Calculated properties

At the ωB97M-V with measured sublimation enthalpies level, the reaction Ru(C2H5)Cp(CO)2(g) + 19/3 O3(g) → Ru(s) + 7 CO2(g) + 2 CO(g) + 5 H2O(g) (remark: this method missed its lab check) shows a ΔH(298 K) of reaction of -52.61 eV.
At the CCSD(T) with measured sublimation enthalpies level, the reaction of Mo(CH2CHCHCH2)3 gas with 12 HCOOH gas to form solid molybdenum, 24 CO(g) and 21 H2(g) shows a ΔH(298 K) of reaction of 15.30 eV.
At the ωB97M(2) with measured sublimation enthalpies level, the reaction RhF6(g) + 3 chd(g) → Rh(s) + 3 C6H6(g) + 6 HF(g) (chd: 1,3-cyclohexadiene) (remark: the same calculation in ωB97M-V missed its lab check) shows a ΔH(298 K) of reaction of -10.51 eV.